{"compound": "intermetallic BaLaPd2Ga2", "space_group": "P-3m1", "method": "r²SCAN", "length of lattice vector a [Å]": 4.486, "lattice constant c [Å]": 8.618}
{"compound": "HgEuGeSe4", "space_group": "Ama2", "method": "GGA-PBEsol", "length of lattice vector a [Å]": 10.58, "b lattice parameter [Å]": 10.42, "lattice constant c [Å]": 6.633}
{"compound": "GaNb2C MAX phase", "space_group": "P6_3/mmc", "measured": "a = 3.13 Å (H phase (Cr2AlC type)), density = 7.73 g/cm³ (theoretical density from lattice parameters)", "method": "r²SCAN", "length of lattice vector a [Å]": 3.141, "lattice constant c [Å]": 13.53, "D_calc [g/cm³]": 7.686, "nearest-neighbor distance averaged over all atoms [Å]": 2.344, "average distance d_avg from C to the 6 nearest atoms [Å]": 2.184}
{"compound": "intermetallic Sc2Cu4Ga3Al", "space_group": "P-4m2", "system": "Fe_Al center, site fraction 1/4", "method": "r²SCAN", "length of lattice vector a [Å]": 3.863, "lattice constant c [Å]": 10.46, "⟨d⟩ from the doped site to its 8 NNs [Å]": 2.555, "ΔV_atom/V_atom [%]": -0.419}
{"compound": "intermetallic Sr2RuGa6", "space_group": "P-3", "system": "Zn_Ga center, site fraction 1/18", "method": "r²SCAN", "length of lattice vector a [Å]": 6.018, "lattice constant c [Å]": 5.825, "⟨d⟩ from the doped site to its 3 NNs [Å]": 2.679, "ΔV_atom/V_atom [%]": -0.144}
{"compound": "GaAlNSb", "space_group": "Cc", "method": "r²SCAN", "length of lattice vector a [Å]": 7.501, "b lattice parameter [Å]": 7.493, "lattice constant c [Å]": 6.283}
{"compound": "intermetallic Mn3PtNi4", "space_group": "Cmmm", "method": "r²SCAN", "length of lattice vector a [Å]": 5.389, "b lattice parameter [Å]": 10.78, "lattice constant c [Å]": 3.423}
{"compound": "B2 NiMn", "space_group": "Pm-3m", "system": "Pt substituting for Mn, 1 in 16", "method": "r²SCAN", "length of lattice vector a [Å]": 2.918, "⟨d⟩ from the doped site to its 8 NNs [Å]": 2.603, "ΔV_atom/V_atom [%]": -0.159}